Calculations on Ta solute atom in the Σ9 (221)/[1-10] symmetric tilt GB of face-centred cubic Cu (substituting for Cu 1.6 Å from the boundary plane, one solute atom per 0.77 nm²) with r²SCAN (remark: this method missed its lab check) yield a segregation energy relative to a substitutional site in bulk Cu (negative = favorable segregation) of -0.21 eV.